Computed values

non-crystalline InGaZnO<sub>4</sub> formed by cooling at 270 kelvin per picosecond, Ga atom (neighbours O at 1.88, 1.88, 1.94, 1.96 and 2.10 Å; nearest metal Zn at 2.73 Å; 2.7 Å from the defect) at interstitial H (charge +1; as a hydroxyl; nearest metals Zn at 2.3 Å, Zn at 2.5 Å, Ga at 2.7 Å, Ga at 3.0 Å and In at 3.0 Å) | r²SCAN (remark: such values missed their lab check; a learned potential made the glass) | ⁷¹Ga QCC (C_Q): -6.5 MHz | quadrupolar asymmetry parameter η<sub>Q</sub>: 0.23
In-Ga-Zn oxide (amorphous, 2:1:2 metal atomic ratio), Ga atom (bonded to 4 O; 3.58 Å from the defect) at interstitial H (charge -1; as a hydroxyl; nearest metals Zn at 2.6 Å, Zn at 2.7 Å, In at 2.7 Å, Ga at 3.0 Å and Zn at 3.2 Å) | r²SCAN (remark: such values missed their lab check; a learned potential made the glass; it may ionize in a larger cell; metals trap two of the electrons, and in HSE06 such forms are almost never as stable as charge +1; includes a lasting rearrangement of the glass) | ⁷¹Ga QCC (C_Q): 7.6 MHz | quadrupolar asymmetry parameter η<sub>Q</sub>: 0.58
amorphous In-Ga-Zn oxide (In:Ga:Zn = 3:2:1), Ga atom (bonded to 5 O at 1.92 to 1.95 Å), defect-free, quenched sample 3 | LAK on r2SCAN geometries (remark: such values missed their lab check; a learned potential made the glass) | ⁷¹Ga QCC (C_Q): 12.9 MHz
In-Ga-Zn oxide (amorphous, 1:2:1 metal atomic ratio), Ga atom (bonded to 4 O; 2.46 Å from the defect) at interstitial H (charge +1; as a hydroxyl; nearest metals Ga at 2.5 Å, In at 2.7 Å, In at 3.0 Å, Zn at 3.0 Å and Ga at 3.1 Å) | LAK on r2SCAN geometries (remark: such values missed their lab check; a learned potential made the glass) | ⁷¹Ga QCC (C_Q): 10.9 MHz
amorphous In-Ga-O with In:Ga = 1:5, Ga atom (bonded to 4 O; to 5 O without the defect; 3.95 Å from the defect) at an O vacancy holding one H (charge +1; as H on metal; the missing O was bonded to 1 In and 2 Ga; nearest metals Ga at 1.7 Å, Ga at 1.8 Å, In at 2.6 Å, Ga at 3.3 Å and In at 3.7 Å) | HSE06 on r2SCAN geometries (remark: such values missed their lab check; a learned potential made the glass) | ⁷¹Ga QCC (C_Q): -18.9 MHz
In-Ga-Zn oxide (amorphous, 4:1:1 metal atomic ratio), Ga atom (bonded to 5 O; 2.79 Å from the defect) at interstitial H (charge -1; as H on metal; nearest metals Zn at 1.6 Å, In at 1.9 Å, Ga at 2.8 Å, In at 2.9 Å and Ga at 3.0 Å) | HSE06 on r2SCAN geometries (remark: such values missed their lab check; a learned potential made the glass; usually not the lowest form at this charge; includes a lasting rearrangement of the glass) | ⁷¹Ga QCC (C_Q): -16.5 MHz
amorphous Ga2O3, Ga atom (bonded to 4 O; 3.36 Å from the defect) at an O vacancy holding one H (charge +1; as H on metal; the missing O was bonded to 3 Ga; nearest metals Ga at 1.9 Å, Ga at 1.9 Å, Ga at 2.2 Å, Ga at 3.2 Å and Ga at 3.4 Å) | LAK on r2SCAN geometries (remark: such values missed their lab check; a learned potential made the glass) | ⁷¹Ga QCC (C_Q): 21.0 MHz
amorphous Ga-Zn-O with Ga:Zn = 1:2, Ga atom (with a share of the trapped electrons; neighbours O at 1.86, 1.87 and 1.89 Å; nearest metal Ga at 2.62 Å; 1.69 Å from the defect) at an O vacancy (charge 0; the missing O was bonded to 3 Ga and 1 Zn; nearest metals Ga at 1.6 Å, Ga at 1.7 Å, Ga at 2.1 Å, Zn at 2.4 Å and Ga at 3.1 Å) | HSE06 on r2SCAN geometries (remark: such values missed their lab check; a learned potential made the glass) | ⁷¹Ga QCC (C_Q): 10.0 MHz | quadrupolar asymmetry parameter η<sub>Q</sub>: 0.69
In-Ga-Zn oxide (amorphous, 1:1:2 metal atomic ratio), Ga atom (bonded to 4 O; 3.82 Å from the defect) at an O vacancy holding one H (charge +1; as H on metal; the missing O was bonded to 1 In, 1 Ga and 2 Zn; nearest metals Ga at 1.8 Å, Zn at 2.2 Å, In at 2.5 Å, Zn at 2.9 Å and Ga at 3.2 Å) | r²SCAN (remark: such values missed their lab check; a learned potential made the glass) | ⁷¹Ga QCC (C_Q): -11.2 MHz | quadrupolar asymmetry parameter η<sub>Q</sub>: 0.48
In-Ga-Zn oxide (amorphous, 3:1:1 metal atomic ratio), Ga atom (bonded to 4 O at 1.83 to 1.97 Å), defect-free, melt-quenched sample 5 | r2SCAN with semicore states (remark: such values missed their lab check; a learned potential made the glass) | ⁷¹Ga QCC (C_Q): 24.8 MHz
amorphous In-Ga-O with In:Ga = 1:2, Ga atom (bonded to 4 O; 3.87 Å from the defect) at interstitial H (charge -1; as a hydroxyl; nearest metals Ga at 2.4 Å, In at 2.8 Å, Ga at 2.9 Å, Ga at 3.1 Å and Ga at 3.4 Å) | HSE06 on r2SCAN geometries (remark: such values missed their lab check; a learned potential made the glass; metals trap two of the electrons, and in HSE06 such forms are almost never as stable as charge +1) | ⁷¹Ga QCC (C_Q): -32.3 MHz
amorphous In-Ga-Zn oxide (In:Ga:Zn = 1:4:1), Ga atom (bonded to 4 O; 3.83 Å from the defect) at an O vacancy holding two H (charge 0; as two H on metals; the missing O was bonded to 3 Ga and 1 Zn; nearest metals Ga at 1.7 Å, Ga at 2.0 Å, Ga at 2.4 Å, Zn at 2.7 Å and Ga at 3.5 Å) | r²SCAN (remark: such values missed their lab check; a learned potential made the glass) | ⁷¹Ga QCC (C_Q): 14.2 MHz | quadrupolar asymmetry parameter η<sub>Q</sub>: 0.27